{"compound": "In₂GaAsSb₂", "space_group": "I-4m2", "system": "(1 0 0)-oriented surface, 6.6 Å film", "method": "HISS+SOC", "calculated Eg^dir [eV]": 1.140}
{"compound": "RbK3Na2As2", "space_group": "P3m1", "system": "(11-20) surface, 10.6 Å film", "method": "HISS", "calculated Eg^dir [eV]": 0.793}
{"compound": "Ga₂NP", "space_group": "Pmc2₁", "system": "(1 1 0)-oriented surface, 6.1 Å film", "method": "HSE06", "calculated Eg^dir [eV]": 2.811}
{"compound": "cadmium zinc selenide CdZn₂Se₃", "space_group": "P3m1", "system": "(11-20)-oriented surface, 4.1 Å film", "method": "LDA", "calculated Eg^dir [eV]": 2.095}
{"compound": "ZrPt₂Se₅Te", "space_group": "Cm", "system": "2D form, 1 layer", "method": "rVV10", "calculated Eg^dir [eV]": 0.784}
{"compound": "SnZnSSe", "space_group": "R3m", "system": "sheet, 1 layer", "method": "HSE06@PBE", "calculated Eg^dir [eV]": 2.802}
{"compound": "GaAlAsSb", "space_group": "Pmm2", "system": "(0 1 0)-oriented surface, 18.8 Å film", "method": "HISS", "calculated Eg^dir [eV]": 1.746}
{"compound": "Sr₂CN₂F₂", "space_group": "P-3m1", "method": "HSE06", "calculated Eg^dir [eV]": 4.974}
{"compound": "La2PdO2", "space_group": "I4/mmm", "system": "(101) surface, 11.3 Å film", "method": "HSEsol", "remark": "doubtful: the gap is so narrow that the bands may be crossed or inverted", "calculated Eg^dir [eV]": 0.105}
{"compound": "tungsten titanium oxide WTiO₄", "space_group": "P2₁2₁2", "system": "(1 0 0)-oriented surface, 9.3 Å film", "method": "HISS", "calculated Eg^dir [eV]": 1.473}
{"compound": "Ag₂CdSiSeTe₃", "space_group": "Cm", "method": "HSE06", "calculated Eg^dir [eV]": 1.093}
{"compound": "cesium platinum fluoride Cs₂PtF₆", "space_group": "P-3m1", "system": "(11-20)-oriented surface, 6.2 Å film", "method": "HSE03", "calculated Eg^dir [eV]": 4.584}
{"compound": "SrBiSe₂F", "space_group": "P4/nmm", "method": "HSE06+D3", "calculated Eg^dir [eV]": 0.961}
{"compound": "Ag₂CdGeSe₃Te", "space_group": "Cm", "system": "(0 1 0)-oriented surface, 16.8 Å film", "method": "HISS", "calculated Eg^dir [eV]": 1.800}
{"compound": "hafnium tin sulfide HfSn₂S₆", "space_group": "P-31m", "system": "2D form, 2 layers", "method": "HISS", "calculated Eg^dir [eV]": 2.389}
{"compound": "La-Ni-Bi compound LaNiBi", "space_group": "F-43m", "system": "(1 1 0)-oriented surface, 7.0 Å film", "method": "HSE06", "calculated Eg^dir [eV]": 0.267}